crystal, space group, system, method, remark, result
CaCu₉Ga₄(001) surface, I4/mcm, -, RPBE, -, DFT (RPBE) adsorption energy for H* -0.027 eV
YCoIn₅(112) surface, P4/mmm, -, RPBE, -, DFT (RPBE) adsorption energy for H* -0.33 eV; E_ads of OH (RPBE) -0.97 eV; RPBE adsorption energy difference ΔE_H − ΔE_OH 0.64 eV
Sr2Cu3O5, Cmmm, (111) surface, RPBE, -, DFT (RPBE) adsorption energy for H* -1.65 eV; E_ads of CH₃ (RPBE) -0.28 eV; RPBE adsorption energy difference ΔE_H − ΔE_CH₃ -1.36 eV
HoFe2Ge2, I4/mmm, (103) surface, RPBE, -, DFT (RPBE) adsorption energy for H* 0.20 eV; E_ads of OH (RPBE) -0.57 eV; RPBE adsorption energy difference ΔE_H − ΔE_OH 0.77 eV
Mo₂FeB₂(201) surface, P4/mbm, -, RPBE, -, DFT (RPBE) adsorption energy for H* -0.67 eV; E_ads of OH (RPBE) -0.66 eV; RPBE adsorption energy difference ΔE_H − ΔE_OH -0.01 eV
BaAs3, C2/m, (001) surface, RPBE, -, DFT (RPBE) adsorption energy for H* 0.73 eV; E_ads of CH₃ (RPBE) 1.50 eV; RPBE adsorption energy difference ΔE_H − ΔE_CH₃ -0.77 eV
Sr₃Pd₂P₃(010) surface, Cmcm, -, RPBE, -, DFT (RPBE) adsorption energy for H* -0.308 eV; E_ads of CO (RPBE) -0.77 eV; RPBE adsorption energy difference ΔE_H − ΔE_CO 0.46 eV
CaIn(110) surface, Pm3̄m, -, RPBE, -, DFT (RPBE) adsorption energy for H* -0.21 eV
Zr3BN, Cmcm, -, RPBE, -, DFT (RPBE) adsorption energy for H* -1.177 eV
Cd3Te2Se, Cc, (010) surface, RPBE, relaxed again to a volume 10% larger than its try's, DFT (RPBE) adsorption energy for H* 1.34 eV
ordered TiGe₀.₅Si₀.₅(012) surface, P2₁/m, -, RPBE, -, DFT (RPBE) adsorption energy for H* -0.06 eV; DFT (RPBE) adsorption energy for S* -1.57 eV; RPBE adsorption energy difference E_ads(H) − E_ads(S) 1.51 eV
CrCo₅(100) surface, Amm2, slab: large, RPBE, -, DFT (RPBE) adsorption energy for H* -0.56 eV; DFT (RPBE) adsorption energy for S* -2.24 eV; RPBE adsorption energy difference E_ads(H) − E_ads(S) 1.68 eV
BaIrAs₂(010) surface, Cmcm, -, RPBE, -, DFT (RPBE) adsorption energy for H* -0.51 eV; E_ads of OH (RPBE) -0.55 eV; RPBE adsorption energy difference ΔE_H − ΔE_OH 0.04 eV
SmPd2Ga, Pnma, (101) surface, RPBE, -, DFT (RPBE) adsorption energy for H* -0.39 eV
Pd₈Bi(301) surface, I4/mmm, -, RPBE, -, DFT (RPBE) adsorption energy for H* -0.48 eV
scheelite-type LaAsO₄(001) surface, -, -, RPBE, -, DFT (RPBE) adsorption energy for H* 0.56 eV
Nb₃Se₂(001) surface, I4/mmm, -, RPBE, -, DFT (RPBE) adsorption energy for H* 0.67 eV; DFT (RPBE) adsorption energy for O* 1.89 eV; RPBE adsorption energy difference E_ads(H) − E_ads(O) -1.22 eV
Zr₄AlGe₇(001) surface, I4̄m2, -, RPBE, -, DFT (RPBE) adsorption energy for H* 0.17 eV; E_ads of OH (RPBE) -0.266 eV; RPBE adsorption energy difference ΔE_H − ΔE_OH 0.44 eV
Pt₂AuIn₄(101̄1) surface, R3̄m, -, RPBE, -, DFT (RPBE) adsorption energy for H* 0.05 eV
Li₅Ga₄(0001) surface, P3̄m1, -, RPBE, -, DFT (RPBE) adsorption energy for H* 0.05 eV; E_ads of OH (RPBE) -1.47 eV; RPBE adsorption energy difference ΔE_H − ΔE_OH 1.52 eV
CeNi3In6, Pmmn, (001) surface, RPBE, -, DFT (RPBE) adsorption energy for H* -0.32 eV; DFT (RPBE) adsorption energy for S* -2.30 eV; RPBE adsorption energy difference E_ads(H) − E_ads(S) 1.98 eV
Pr₃Cu₄Sn₄(011) surface, Immm, -, RPBE, -, DFT (RPBE) adsorption energy for H* -0.05 eV
InGaBi2, I-42d, -, RPBE, relaxed again to a volume 9% larger than its try's, DFT (RPBE) adsorption energy for H* 0.72 eV
ordered In₀.₇₅Ga₀.₂₅Bi(102) surface, I4̄2m, -, RPBE, relaxed again to a volume 11% larger than its try's, DFT (RPBE) adsorption energy for H* 0.56 eV